PET-MAD-S 1.6+D3(BJ) (machine-learned potential) predicts that trigonal HgB2C8N8 [No. 164] (-1.5% isotropic strain within the (0001) plane) (remark: without LO-TO splitting) has a highest zone-center phonon of 2212 cm⁻¹. SevenNet-0 (machine-learned potential) gives orthorhombic CaPb2F6 (calcium lead fluoride) [No. 71] (remark: without LO-TO splitting) a highest zone-center phonon of 315 cm⁻¹. HSE06 gives TiP-type MoC (remark: without LO-TO splitting) a highest zone-center phonon of 726 cm⁻¹. r²SCAN+rVV10 gives monoclinic MoOBr2I2 [No. 12] (-0.75% isotropic strain within the (001) plane) (remark: without LO-TO splitting) a highest zone-center phonon of 486 cm⁻¹. PBEsol gives tetragonal intermetallic NiAg8 [No. 139] (remark: without LO-TO splitting) a highest zone-center phonon of 176 cm⁻¹. PBEsol predicts that tetragonal intermetallic Zr8Co2FeNi [No. 89] (remark: without LO-TO splitting) has a highest zone-center phonon of 242 cm⁻¹. SevenNet-l3i5 (machine-learned potential) gives trigonal BaIrSiO6 [No. 149] (remark: without LO-TO splitting) a highest zone-center phonon of 698 cm⁻¹. PBEsol gives tetragonal intermetallic Sr3Al [No. 123] (remark: without LO-TO splitting) a highest zone-center phonon of 182 cm⁻¹. rVV10 gives trigonal GeTiS2Se2 [No. 156] (remark: without LO-TO splitting) a highest zone-center phonon of 337 cm⁻¹. r²SCAN predicts that rhombohedral Rb3WO3F3 [No. 146] (remark: without LO-TO splitting) has a highest zone-center phonon of 919 cm⁻¹. PET-MAD-S 1.6 (machine-learned potential) gives trigonal YIn2GaN4 (yttrium indium gallium nitride) [No. 156] (remark: without LO-TO splitting) a highest zone-center phonon of 659 cm⁻¹. r²SCAN gives L12 Ni3Si (+6.75% shear deformation between [110] and [001]) (remark: without LO-TO splitting) a highest zone-center phonon of 360 cm⁻¹.